We ran vdW-DF3-opt2 on LaSbS (P4/nmm) (remark: doubtful: it includes the strain energy of another functional's geometry) and found that its formation enthalpy is -1.72 eV atom⁻¹. When monoclinic Pb₃SnSeTe₂S (C2, monoclinic) is calculated with PET-OMat-S (machine-learned potential), the formation enthalpy is -0.43 eV atom⁻¹. We ran mBEEF on monoclinic AuSi₄P₂ (C2/m, monoclinic) (remark: doubtful: it includes the strain energy of another functional's geometry) and found that its formation enthalpy is 0.16 eV atom⁻¹. When monoclinic InAl₂GaAs₂Sb₂ (Cm, monoclinic) is calculated with SCAN+rVV10, the formation enthalpy is -0.26 eV atom⁻¹. When trigonal PbMg₂S₃ (P3m1, trigonal) is calculated with r²SCAN+rVV10, the formation enthalpy is -1.24 eV atom⁻¹. When Sn6CuTeSe (P-6) is calculated with HSE06, the formation enthalpy is 0.11 eV atom⁻¹. When ZrTaAg8 (Cmmm) is calculated with RPA@r²SCAN, the formation enthalpy is 0.11 eV atom⁻¹. We ran r2SCAN on tetragonal Ti₄WMn₅ (P4/mmm, tetragonal) (remark: doubtful) and found that its formation enthalpy is -0.11 eV atom⁻¹. We ran mBEEF on cubic YZnAl₄ (F4̄3m, cubic) and found that its formation enthalpy is -0.15 eV atom⁻¹. When trigonal TiW₂TaCo₈ (P3m1, trigonal) is calculated with MACE-MPA-0 (machine-learned potential), the formation enthalpy is -0.13 eV atom⁻¹. When tetragonal MoTlOF₂ (P4/mmm, tetragonal) is calculated with PBEsol (remark: doubtful), the formation enthalpy is -1.58 eV atom⁻¹. When monoclinic MgCd₃SeSTe₂ (Cm, monoclinic) is calculated with LDA (remark: doubtful: it includes the strain energy of another functional's geometry), the formation enthalpy is -0.62 eV atom⁻¹. When trigonal FeCoZn (P3m1, trigonal) is calculated with PET-OMat-S (machine-learned potential), the formation enthalpy is 0.03 eV atom⁻¹. We ran PBEsol on tetragonal Ba₂Ag₄Sn₃Bi (P4̄m2, tetragonal) and found that its formation enthalpy is -0.42 eV atom⁻¹. When hexagonal Ti₃GaN₂ (P6₃/mmc, hexagonal) is calculated with r2SCAN, the formation enthalpy is -1.53 eV atom⁻¹. When OsPt6Ni (P4/mmm) is calculated with PET-OMat-S (machine-learned potential), the formation enthalpy is 0.03 eV atom⁻¹. When monoclinic RbLiPb₂S₃ (Cm, monoclinic) is calculated with PET-MAD-S 1.6 (machine-learned potential) (remark: doubtful: it relaxed to a cell whose proportions differ from the given one's by over 8%), the formation enthalpy is -0.97 eV atom⁻¹. When orthorhombic PbZrSe₃ (Pnma, orthorhombic) is calculated with r2SCAN, the formation enthalpy is -1.21 eV atom⁻¹. We ran LDA on cubic ZrCo₂In (Fm3̄m, cubic) and found that its formation enthalpy is -0.36 eV atom⁻¹. We ran r²SCAN+D3(BJ) on rhombohedral Bi₂SbGaSe₆ (R3m, rhombohedral) and found that its formation enthalpy is -0.39 eV atom⁻¹. We ran PET-OMAD-S (machine-learned potential) on tetragonal HfTaMo₂Ge₂ (P4mm, tetragonal) and found that its formation enthalpy is -0.39 eV atom⁻¹. When orthorhombic ordered Zr₀.₇₅Ti₀.₂₅Se₂ (Cmmm, orthorhombic) is calculated with SCAN (remark: doubtful: it includes the strain energy of another functional's geometry), the formation enthalpy is -1.31 eV atom⁻¹. We ran PBEsol on tetragonal Sr₂PdCoSi₂ (P4̄m2, tetragonal) and found that its formation enthalpy is -0.55 eV atom⁻¹. When orthorhombic In₂S₂Te (Immm, orthorhombic) is calculated with r2SCAN, the formation enthalpy is -0.52 eV atom⁻¹. When rhombohedral Mg₂ScWO₆ (R3, rhombohedral) is calculated with vdW-DF-cx, the formation enthalpy is -2.94 eV atom⁻¹. When CrRh2 (Pnma) is calculated with TM (remark: doubtful: it includes the strain energy of another functional's geometry), the formation enthalpy is -0.07 eV atom⁻¹. When monoclinic TiMoReTe₆ (Cm, monoclinic) is calculated with r²SCAN+rVV10, the formation enthalpy is -0.34 eV atom⁻¹. When Al4MnCu (P4/mmm) is calculated with PBEsol, the formation enthalpy is -0.19 eV atom⁻¹. We ran LAK on Ti2Au4Cd3 (P-3m1) (remark: doubtful: it includes the strain energy of another functional's geometry) and found that its formation enthalpy is -0.13 eV atom⁻¹. When Sr3Mg4La (P4/mmm) is calculated with rMS-RPBEl (remark: doubtful: it includes the strain energy of another functional's geometry), the formation enthalpy is -0.04 eV atom⁻¹. When orthorhombic ZrNb₃WN₅ (Imm2, orthorhombic) is calculated with PBEsol, the formation enthalpy is -1.14 eV atom⁻¹. When cubic FePd₇ (Fm3̄m, cubic) is calculated with SevenNet-0 (machine-learned potential), the formation enthalpy is -0.03 eV atom⁻¹.